formula & case & theory & remark & result \\
\hline
clean TiN(100) surface & reaction CCTBA → Co2(CO)6* + C6H10* (CCTBA = dicobalt hexacarbonyl tert-butylacetylene) at a full inhibitor layer of aniline (bound by aniline → C6H6N* + ½ H2; 4.5 per nm²), 1.78 nm² cell, gas at 10 Pa & transition-state theory on rev-vdW-DF2//r2SCAN+rVV10 & not checked against measurements; a surface atom is drawn up, over an unknown barrier; from a constrained structure, not a true saddle; its electronic state is in doubt; the inhibitors move aside, over an unknown barrier; with estimated vibrations & log10 of the surface reaction rate constant relative to the adsorbed state, k in s⁻¹, T = 250 °C -41.4 \\
Ru(0001) with 1 ML of H in fcc hollow sites & reaction MoOCl4 → MoCl4* + O*, 1.01 nm² cell, gas at 10 Pa & transition-state theory on rev-vdW-DF2//r2SCAN+rVV10 & this method missed its lab check on sticking probabilities; another reaction may be faster; crowded by its periodic images; the adsorbed molecule is an ion; with estimated vibrations & log10 of the surface reaction rate constant relative to the adsorbed state, k in s⁻¹, T = 250 °C -4.0 \\
a-SiO2 slab with 4.1 surface OH per nm² & reaction RuCpEt(CO)2 → Ru(C5H5)Et(CO)* + CO (RuCpEt(CO)2 = dicarbonyl(cyclopentadienyl)(ethyl)ruthenium) at a full inhibitor layer of acetic acid (bound by AcOH + OH* → C2H3O2* + H2O; 3.4 per nm²), less one molecule per cell,, 1.45 nm² cell, gas at 10 Pa & transition-state theory on optB88-vdW//r2SCAN+rVV10 & not checked against measurements; an unconfirmed saddle; one patch of a glass that a learned potential made; the slab has a lower form; with estimated vibrations & log10 of the surface reaction rate constant relative to the adsorbed state, k in s⁻¹, T = 250 °C -7.4 \\
wz-CoO(0001) with 5.7 bridging OH nm⁻², as a model of the native oxide on cobalt & reaction O-H* + Ru(EtCp)2 → O-Ru(EtCp)* + EtCpH (Ru(EtCp)2 = bis(ethylcyclopentadienyl)ruthenium) at a full inhibitor layer of (dimethylamino)trimethylsilane (bound by SiMe3(NMe2) + H* → SiC3H9* + C2H7N; 2.8 per nm²), 1.40 nm² cell, gas at 10 Pa & transition-state theory on HSE06-D3(BJ)//r2SCAN+rVV10 & not checked against measurements; from a constrained structure, not a true saddle; with estimated vibrations & log10 of the surface reaction rate constant relative to the adsorbed state, k in s⁻¹, T = 250 °C -44.3 \\
a-HfO2 slab with 6.7 surface OH per nm² & reaction O-H* + HfI4 → O-HfI3* + HI at a full inhibitor layer of (dimethylamino)trimethylsilane (bound by SiMe3(NMe2) + H* → SiC3H9* + C2H7N; 2.5 per nm²), less one molecule per cell,, 1.19 nm² cell, gas at 10 Pa & transition-state theory on ωB97M-V//r2SCAN+rVV10 & not checked against measurements; a higher saddle may lie on the way; a lower path may exist; from a constrained structure, not a true saddle; one patch of a glass that a learned potential made; the rate leaves out the wait in a deeper state, so may be far too fast; the top may be a constrained point on the way into the layer; with estimated vibrations & log10 of the surface reaction rate constant relative to the adsorbed state, k in s⁻¹, T = 250 °C 0.0 \\
a-Al2O3 slab with 7.2 surface OH per nm² & reaction O-H* + Ru(EtCp)(dmpd) → O-Ru(dmpd)* + EtCpH (Ru(EtCp)(dmpd) = (2,4-dimethylpentadienyl)(ethylcyclopentadienyl)ruthenium), 1.11 nm² cell, gas at 10 Pa & transition-state theory on ωB97M-V//r2SCAN+rVV10 & r2SCAN+rVV10 missed its lab check on sticking probabilities; crowded by its periodic images; one patch of a glass that a learned potential made; the slab has a lower form & log10 of the surface reaction rate constant relative to the adsorbed state, k in s⁻¹, T = 250 °C -8.1 \\
bare W(110) & reaction Hf(NMe2)4 → Hf(NMe2)3* + NMe2* (Hf(NMe2)4 = tetrakis(dimethylamido)hafnium) at a full inhibitor layer of phenylphosphonic acid (bound by PhPO3H2 → PC6H6O3* + ½ H2; 2.0 per nm²), 1.48 nm² cell, gas at 10 Pa & transition-state theory on rev-vdW-DF2//r2SCAN+rVV10 & not checked against measurements; from a constrained structure, not a true saddle; with estimated vibrations & log10 of the surface reaction rate constant relative to the adsorbed state, k in s⁻¹, T = 250 °C -14.0 \\
clean copper (111) surface & reaction [CH3O3S]* + Ru(tmm)(CO)3 → [CH3O3S]Ru(tmm)(CO)2* + CO (Ru(tmm)(CO)3 = tricarbonyl(trimethylenemethane)ruthenium) at a full inhibitor layer of methanesulfonic acid (bound by MeSO3H → CH3SO3* + ½ H2; 5.4 per nm²), less one molecule per cell,, 1.48 nm² cell, gas at 10 Pa & transition-state theory on rev-vdW-DF2//r2SCAN+rVV10 & not checked against measurements; the reference layer relaxed to a lower form; with estimated vibrations & log10 of the surface reaction rate constant relative to the adsorbed state, k in s⁻¹, T = 250 °C -3.8; Arrhenius activation energy for desorption of the gaseous product at 250 °C 0.26 eV; base-10 logarithm of the product desorption rate constant in s⁻¹ at 250 °C 12.0; log10 of the reaction probability per surface collision at 250 °C -18.2 \\